Simulation summary

[PBEsol] Co5Pd (P-3m1), (10-10) slab, d_slab = 4.4 Å: magnetic moment per atom = 1.5 μ_B/atom
[PBEsol] ScAuAg (I4mm), (110) surface, 9.9 Å film: calculated E_gap = 0.0 eV
[SevenNet-l3i5+D3(BJ) (machine-learned potential)] ZrOHBr (R3m) (remark: doubtful: it relaxed to a cell whose proportions differ from the given one's by over 8%): average volume per atom = 15 Å^3/atom
[r2SCAN] D022 niobium trialuminide, mercury on the aluminum site (Hg(Al)) (site 2 of 2), 1/27 substitution: substitution energy = 1.4 eV
[GAM] VWPd (P4/nmm): DOS within ~0.4 eV of EF = 0.808 states/eV per atom
[PET-OMat-S (machine-learned potential)] Ag2HgSnSe2Te2 (C2), lead on the silver site (Pb(Ag)), 1/8 substitution: substitution energy = -0.1 eV
[r2SCAN] Y3PdAg2 (P-3m1): DOS within ~0.4 eV of EF = 0.645 states/eV per atom
[PET-MAD-S 1.6 (machine-learned potential)] BaCuGa2 (Cmcm): lowest optical phonon frequency at Γ (imaginary shown as negative) = 59.46 1/cm
[HISS] PtPdCu6 (P4/mmm), neutral copper vacancy (V(Cu)) (next to 8 Cu, 2 Pd and 2 Pt), periodic cell with 32 atoms: DOS within ~0.4 eV of EF = 0.220 states/eV per atom
[PBEsol] Cr3Rh4 (C2/m), (001) slab, d_slab = 11.6 Å: work function = 4.3 eV
[r2SCAN] La2Pd5Si2 (P4/mmm), neutral lanthanum vacancy (V(La)) (12-fold site), periodic cell with 36 atoms: average outward movement of the atoms coordinating the defect site = -0.093 angstrom, maximum host-atom displacement Δr_max = 0.122 angstrom
[HSE06] fergusonite LuNbO4 (C2/c), Sb substituting for Lu, 1 in 4: length of lattice vector a = 6.962 angstrom, cell parameter along the b axis = 10.92 angstrom, lattice constant c = 5.016 angstrom, average distance from the dopant site to its 8 nearest neighbors = 2.419 angstrom, relative variation of the volume per atom = 1.694 %
[r2SCAN] Ga6PAs5 (Cm), (010) surface, 6.0 Å film: CBM depth below vacuum = 4.8 eV
[HSE06] Pd6AuIn8 (R-3), (0001) slab, d_slab = 11.0 Å: work function = 4.1 eV
[r2SCAN] Ba2Sn2Sb3 (P-1) (remark: doubtful: it relaxed to a cell whose proportions differ from the given one's by over 8%): DOS within ~0.4 eV of EF = 0.216 states/eV per atom
[HSE06] V4AuC2S (P-6m2), Ti substituting for V (site 2 of 2), 1 in 16: substitution energy = -0.9 eV
[r2SCAN] Co5Pt4 (I4/mmm), (110) slab, d_slab = 11.1 Å: DOS within ~0.2 eV of EF = 0.823 states/eV per atom, electron spin polarization in an energy window around EF = -63.73 %, max. atomic spin moment ms = 2.210 Bohr magnetons
[HSE06] Ti4CuAl3 (R3m), (11-20) slab, d_slab = 5.7 Å: calculated E_gap = 0.0 eV
[r²SCAN+rVV10] Li5CuO4 (C2/m), neutral Li-on-Cu antisite, 40-atom cell: total magnetization of the cell = 2 Bohr magnetons, max. atomic spin moment ms = 0.437 Bohr magnetons
[HSE06] AgTlSnF6 (P312), neutral thallium interstitial (Tl(i)), periodic cell with 27 atoms (remark: doubtful: a hybrid seldom loses a moment, so this one has probably kept a false state from its start): calculated largest spacing between adjacent energy levels near the Fermi level = 3.678 eV, calculated gap between the highest occupied and lowest unoccupied levels = 0.000 eV, total magnetization of the cell = 0.000 Bohr magnetons, max. atomic spin moment ms = 0.000 Bohr magnetons
[HSE06] Ba2LuBiO6 (C2/m), germanium on the bismuth site (Ge(Bi)), 1/4 substitution: calculated largest spacing between adjacent energy levels near the Fermi level = 2.779 eV, calculated gap between the highest occupied and lowest unoccupied levels = 0.687 eV, total magnetization of the cell = 1 Bohr magnetons, max. atomic spin moment ms = 0.248 Bohr magnetons
[r²SCAN+D4] Mg2Cd3S3Se2 (Cm), phosphorus on the sulfur site (P(S)) (next to 1 Cd and 3 Mg), 1/9 substitution (remark: doubtful: it includes the strain energy of another functional's geometry): substitution energy = 3.3 eV
[PBEsol] Gd2O3, (11-20) film, about 7 Å thick, with Ga for the outermost Gd: max. atomic spin moment ms = 6.771 Bohr magnetons
[r2SCAN] KCuCl2, (11-20)-cut slab, thickness ≈ 10 Å, indices referred to the ordered cell: VBM depth below vacuum = 5.4 eV